First-principles data

- Ru [P63/mmc], interstitial H, most stable site, H next to 6 Ru, H taken from H2 gas: PBEsol on rescaled r2SCAN geometries solution energy E_sol excluding zero-point energy 0.10 eV, solution energy including r2SCAN zero-point energy 0.15 eV
- SiO2 glass with six Si atoms per OH group (represented by Si36O75H6), one CO molecule, at one cell's lowest site, centred 3.27 Å from the nearest atom of the undisturbed glass, closest contact C to O 3.13 Å: r2SCAN on r2SCAN+rVV10 geometries (remark: not checked against measurements; the glass is a bond-switching model) solution energy (relative to the free gas, negative if bound) -0.13 eV
- titanium diboride [P6/mmm, no. 191], Ru_Ti: PBEsol on r2SCAN geometries (remark: not checked against measurements; may not be converged with the cell's size) E_sol(Ru), μ_Ru = E_bulk(Ru), μ_Ti = E_bulk(Ti) 3.94 eV
- TaTiN2 [I41/amd, no. 141], Li_Ti, an ordered alloy: PBEsol on r2SCAN geometries (remark: not checked against measurements) E_sol(Li), μ_Li = E_bulk(Li), μ_Ti = E_bulk(Ti) 0.68 eV
- interstitial K in amorphous Ga2O3, charge +1, Fermi level at mid-gap, mean over cells' lowest sites: HSE06 on r2SCAN geometries (remark: not checked against measurements; a learned potential made the glass) incorporation energy relative to an isolated K atom -3.84 eV
- extra Zn atom in amorphous fluorosilicate glass (SiOF) with 7% F, charge 0, mean over cells' lowest sites: r2SCAN meta-GGA (remark: not checked against measurements; the glass is a bond-switching model) heat of solution relative to bulk Zn 1.41 eV, incorporation energy relative to an isolated Zn atom -0.06 eV
- interstitial Ga in amorphous Ti37Al27C36, relaxed from the largest voids, mean over sites: PBEsol on r2SCAN geometries (remark: not checked against measurements; a learned potential made the glass) heat of solution relative to bulk Ga 0.17 eV
- Ni3Si [Pm-3m], N trapped at a vacancy of Si, N next to 1 Si and 4 Ni, including the vacancy's formation, N taken from NH3 with release of H2, removed Si referred to the pure element: r2SCAN+rVV10 on rescaled r2SCAN geometries (remark: not checked against measurements) solution energy E_sol excluding zero-point energy 5.61 eV, solution energy including r2SCAN zero-point energy 5.20 eV